PBEsol predicts that a neutral Au-on-Cu antisite defect (Au_{Cu}) in cubic RhAuCu₄ (space group F-43m, cubic) (pure-element reservoirs, 24-atom supercell) has a defect formation enthalpy ΔHf of 0.68 eV.

PET-OMat-S (machine-learned potential) predicts that a neutral Rh-on-Mo antisite defect (Rh_{Mo}) in tetragonal MgMoRh₂ (space group P4/mmm, tetragonal) (pure-element reservoirs, 32-atom supercell) has a defect formation enthalpy ΔHf of 0.16 eV.

BEEF-vdW predicts that a neutral Cu vacancy (next to 1 Au, 1 Cu and 6 Sn) in CoAu2Cu3Sn6 (space group P3m1) (36-atom cell, from the pure elements) (remark: doubtful: it includes the strain energy of another functional's geometry) has a defect formation enthalpy ΔHf of -0.02 eV.

HSE06 predicts that a neutral I-site vacancy (V_{I}) (2-fold site) in a sheet of YI₃ (supercell of 32 atoms, under iodine-rich conditions) (remark: doubtful: it includes the strain energy of another functional's geometry) has a defect formation enthalpy ΔHf of 2.88 eV.

r²SCAN+SOC gives a neutral Al-site vacancy (V_{Al}) in hexagonal Sr₅Ga₂Al₃Sn (space group P-6m2, hexagonal) (pure-element reservoirs, 33-atom supercell) (remark: doubtful: it includes the strain energy of another functional's geometry) a defect formation enthalpy ΔHf of 1.66 eV.

SevenNet-0 (machine-learned potential) predicts that a neutral Rb-site vacancy (V_{Rb}) (next to 6 S) in triclinic Rb₄Fe₂S₅ (space group P-1, triclinic) (pure-element reservoirs, 44-atom supercell) (remark: not the ground state; doubtful: it relaxed to a cell whose proportions differ from the given one's by over 8%) has a defect formation enthalpy ΔHf of 1.92 eV.

r2SCAN gives a neutral Ru-site vacancy (V_{Ru}) in tetragonal NbRu₂Fe (space group P4/mmm, tetragonal) (pure-element reservoirs, 32-atom supercell) a defect formation enthalpy ΔHf of 2.01 eV.

PBEsol gives a neutral Cs vacancy in Cs3PS3 (space group R3m) (28-atom cell, from the pure elements) (remark: doubtful: the cell isn't fully relaxed) a defect formation enthalpy ΔHf of 2.38 eV.

r²SCAN+D4 predicts that a neutral Sr interstitial in Sr2LuBiO6 (space group C2/m) (30-atom cell, from the pure elements) has a defect formation enthalpy ΔHf of 1.36 eV.

PET-OMat-S (machine-learned potential) gives a neutral Ru vacancy (site 3 of 3) in CrRu5Si4 (space group P4/mmm) (40-atom cell, from the pure elements) (remark: not the ground state) a defect formation enthalpy ΔHf of 2.36 eV.

HSE06 predicts that the neutral In self-interstitial (Inᵢ) in orthorhombic TlIn₄I₅ (space group Immm, orthorhombic) (pure-element reservoirs, 30-atom supercell) (remark: doubtful: it includes the strain energy of another functional's geometry) has a defect formation enthalpy ΔHf of 1.63 eV.

r2SCAN gives the neutral Rh self-interstitial (Rhᵢ) in trigonal SrRhO₆I (space group P312, trigonal) (pure-element reservoirs, 27-atom supercell) (remark: doubtful) a defect formation enthalpy ΔHf of 3.09 eV.

r²SCAN+rVV10 gives a neutral Ta-on-W antisite defect (Ta_{W}) in trigonal TaWMo₃N₅ (space group P3m1, trigonal) (pure-element reservoirs, 40-atom supercell) a defect formation enthalpy ΔHf of -2.34 eV.

optB88-vdW predicts that neutral F in an interstitial position (Fᵢ) in cubic SrCu₃O₄ (space group Pm-3n, cubic) (pure-element reservoirs, 32-atom supercell) (remark: doubtful: it includes the strain energy of another functional's geometry) has a defect formation enthalpy ΔHf of -0.32 eV.

r2SCAN gives a neutral Au-site vacancy (V_{Au}) in tetragonal Pd₃Au₄Bi (space group I4/mmm, tetragonal) (pure-element reservoirs, 32-atom supercell) a defect formation enthalpy ΔHf of 0.78 eV.

PBEsol predicts that a neutral Ru-site vacancy (V_{Ru}) in orthorhombic RuAgO₃ (space group Pmmm, orthorhombic) (pure-element reservoirs, 30-atom supercell) (remark: doubtful) has a defect formation enthalpy ΔHf of 3.31 eV.

PBEsol predicts that a neutral F vacancy in Tl2PdCuF6 (space group I4/mmm) (30-atom cell, from the pure elements) has a defect formation enthalpy ΔHf of 2.65 eV.

r2SCAN gives a neutral O vacancy (next to 4 La) in La3Y2LuO9 (space group P3m1) (45-atom cell, from the pure elements) a defect formation enthalpy ΔHf of 6.83 eV.

r2SCAN predicts that a neutral As-on-Ga antisite defect (As_{Ga}) (next to 1 As and 3 Sb) in monoclinic In₃Ga₃AsSb₅ (space group Cm, monoclinic) (pure-element reservoirs, 36-atom supercell) has a defect formation enthalpy ΔHf of 1.62 eV.

HSE06 gives a neutral Ag-on-Rh antisite in AgRhF4 (space group P21/c) (24-atom cell, from the pure elements) (remark: doubtful: it includes the strain energy of another functional's geometry) a defect formation enthalpy ΔHf of 3.17 eV.

optB88-vdW predicts that a neutral Hg-site vacancy (V_{Hg}) in monoclinic Rb₂PdHg₂Cl₈ (space group C2/m, monoclinic) (pure-element reservoirs, 26-atom supercell) has a defect formation enthalpy ΔHf of 2.31 eV.

r²SCAN+D3(BJ)-ATM gives a neutral Tl-on-Ta antisite in Fr2TlTaO4 (space group Imm2) (32-atom cell, from the pure elements) a defect formation enthalpy ΔHf of 11.93 eV.

r2SCAN predicts that a neutral Cu interstitial in LaPbSbO6 (space group P312) (27-atom cell, from the pure elements) has a defect formation enthalpy ΔHf of 1.66 eV.

HSE06 gives a neutral Nb-site vacancy (V_{Nb}) (next to 4 C and 2 N) in tetragonal Ti₃Nb₂CN₄ (space group I4mm, tetragonal) (pure-element reservoirs, 50-atom supercell) (remark: doubtful: it includes the strain energy of another functional's geometry) a defect formation enthalpy ΔHf of 2.97 eV.

r2SCAN predicts that a neutral Pd-site vacancy (V_{Pd}) (site 5 of 5) in tetragonal YTi₃Pd₁₂ (space group P4/mmm, tetragonal) (pure-element reservoirs, 32-atom supercell) has a defect formation enthalpy ΔHf of 2.20 eV.

BLYP gives a neutral Sc vacancy (site 3 of 3) in Sc5ZrSb6 (space group C2/m) (48-atom cell, from the pure elements) (remark: doubtful: it includes the strain energy of another functional's geometry) a defect formation enthalpy ΔHf of 2.22 eV.

r2SCAN predicts that a neutral Pd-site vacancy (V_{Pd}) (site 3 of 3) in orthorhombic Pd₅Cu₃ (space group Cmmm, orthorhombic) (supercell of 32 atoms, under palladium-rich conditions) has a defect formation enthalpy ΔHf of 1.33 eV.

PBEsol predicts that a neutral O-site vacancy (V_{O}) (site 1 of 6) in triclinic HfTi₂O₆ (space group P1, triclinic) (pure-element reservoirs, 36-atom supercell) has a defect formation enthalpy ΔHf of 4.93 eV.

SevenNet-0 (machine-learned potential) gives a neutral Na vacancy (site 2 of 2) in Na2ScAgF6 (space group R3) (30-atom cell, from the pure elements) (remark: doubtful) a defect formation enthalpy ΔHf of 4.21 eV.

HSE06 predicts that a neutral Fr-site vacancy (V_{Fr}) (next to 1 Au and 5 Cl) in orthorhombic Fr₄AuCl₃ (space group Cmmm, orthorhombic) (pure-element reservoirs, 32-atom supercell) (remark: doubtful: it includes the strain energy of another functional's geometry) has a defect formation enthalpy ΔHf of 3.98 eV.

rev-vdW-DF2 predicts that neutral B in an interstitial position (Bᵢ) in monoclinic Ti₅Se₈ (space group C2/m, monoclinic) (supercell of 26 atoms, under selenium-rich conditions) (remark: doubtful: it includes the strain energy of another functional's geometry) has a defect formation enthalpy ΔHf of 2.25 eV.

rVV10 predicts that a neutral Pt-site vacancy (V_{Pt}) (site 4 of 4) in trigonal HfPt₄Se₉Te (space group P3m1, trigonal) (pure-element reservoirs, 45-atom supercell) has a defect formation enthalpy ΔHf of 2.99 eV.